Simulation summary

Crystal & Space group & Case & Functional & Remark & Result \\
\hline
ordered In₀.₅Ga₀.₂₅Al₀.₂₅N & P3m1, #156 & - & TM & - & volume 13 Å³/atom \\
InGaAlBAs3N & P1 & - & optB88-vdW & doubtful & hole mass (harmonic mean over directions) 0.288 m_e \\
Mg3Zn2S2SeTe2 & Cm & - & PBEsol+D3(BJ) & - & formation energy -0.8 eV/atom \\
RhPt5 & C2/m & +3.6% uniaxial strain along [100] & DFT-PBEsol & without LO-TO splitting & highest zone-center phonon 208 cm-1 \\
Cd₂MgZn₃Se₆ & P1, #1 & - & DFT (LDA) & doubtful: it includes the strain energy of another functional's geometry & formation energy -0.6 eV/atom \\
In₂Pd₃Zn & P4/mmm, #123 & - & MS-B86bl & - & formation energy -0.5 eV/atom \\
ordered In₀.₂₅Al₀.₇₅P₀.₂₅As₀.₇₅ & P3m1, #156 & - & DFT (LDA) & - & calculated smallest direct gap 1.101 eV \\
Zr₂As & I4/mmm, #139 & - & DFT-HSE06 & - & calculated band gap 0.0 eV \\
CaPdAg4 & F-43m & +1% biaxial strain in the (111) plane & DFT-HSE06 & - & volume 20 Å³/atom \\
Ca₃Sc₄O₉ & R3, #146 & - & RS-DDH & - & calculated band gap 6.5 eV \\
BeZn₅S₆ & P3m1, #156 & - & PET-MAD-S 1.6 (machine-learned potential) & - & shear modulus (Hill average) 36.35 GPa; Young's modulus (Hill average) 94.39 GPa; elastic constant C11 126.4 GPa; elastic constant C12 56.97 GPa; elastic constant C13 44.26 GPa; elastic constant C33 159.5 GPa \\
NaScBi2O6 & R3 & -1.5% biaxial strain in the (0001) plane & DFT-PBEsol & without LO-TO splitting & highest zone-center phonon 559 cm-1 \\